Computed values

At the r2SCAN+rVV10 level, the band of the bend of CH bonded to two C (the 4th highest in wavenumber of 7 such; 2 modes per cell) at the reacting site after the step O-H* + SiPh(OMe)3 → O-SiPh(OMe)2* + MeOH on hydroxylated α-cristobalite SiO2(101) (single silanols, 4.9 OH/nm²) (slab model with a cell area of 1.6 nm²) (remark: such values missed their lab check in r2SCAN+rVV10; the product may have lower forms) shows an intensity-weighted band center in the harmonic approximation of 1017 cm^-1 and a harmonic frequency of the deuterated isotopologue (D replacing H) of 838 cm^-1.